Calculated properties

With DD-r2SCANH with spin-orbit coupling, we obtain for AtBiO (No. 129) a calculated band gap of 0.94 eV.

With r2SCAN+rVV10, we obtain for AsTeTh (No. 139) a calculated band gap of 0.00 eV.

Calculations on Cd2O6SbY (No. 146) with HSE06 yield a calculated band gap of 3.54 eV.

With HSE06, we obtain for LiHg2ScO4 (C2/m) a calculated band gap of 3.62 eV.

Calculations on monoclinic LaTaO4 (P21/c) with HSE06 yield a calculated band gap of 5.06 eV.

With HSE06, we obtain for BeSb4Sn2Zn (No. 82) a calculated band gap of 0.69 eV.

With HSE06, we obtain for B2O3 (C2) a calculated band gap of 8.22 eV. When B2O3 (amorphous) is measured, the optical gap is 7.2 eV.

With r2SCAN, we obtain for AgBr2Na (No. 59) a calculated band gap of 2.23 eV.

With r2SCAN+rVV10, we obtain for LiPa3S8 (Amm2) a calculated band gap of 1.27 eV.

With HSE06, we obtain for N3RbTi2 (No. 164) a calculated band gap of 1.79 eV.

With DD-r2SCANH with spin-orbit coupling, we obtain for AlNa2S4Tl (No. 82) a calculated band gap of 3.80 eV.

Calculations on CsB(OH)4·2H2O (Cc) with HSE06 yield a calculated band gap of 7.00 eV.

With r2SCAN, we obtain for FLaO5Ti2 (No. 8) a calculated band gap of 3.56 eV.

Calculations on CuGeLa3O7 (No. 173) with HSE06 yield a calculated band gap of 3.34 eV.

With HSE06, we obtain for F8Hg3MoO2Ti (No. 4) a calculated band gap of 3.26 eV.

With an optimally tuned hybrid, we obtain for Si12O23 (P1) a calculated band gap of 9.54 eV.

Calculations on W2MoSe6 (P-62m) with HSE06 yield a calculated band gap of 1.80 eV.

With HSE06, we obtain for HgAl2Se4 (Fd-3m) a calculated band gap of 1.40 eV.

Calculations on N2SeTh2 (No. 194) with HSE06 yield a calculated band gap of 2.32 eV.

Calculations on Bi2O6U (No. 164) with HSE06 yield a calculated band gap of 2.63 eV.

Calculations on AgAsHg2I2 (No. 122) with r2SCAN+D4 yield a calculated band gap of 0.29 eV.

Calculations on LuSbO3 (R-3) with HSE06 yield a calculated band gap of 4.19 eV.

With PBEsol, we obtain for Hg2B5O9Cl·H2O (No. 1) a calculated band gap of 2.10 eV.

With r2SCAN+rVV10, we obtain for CoH6LiSr2 (No. 225) (non-spin-polarized) a calculated band gap of 0.00 eV.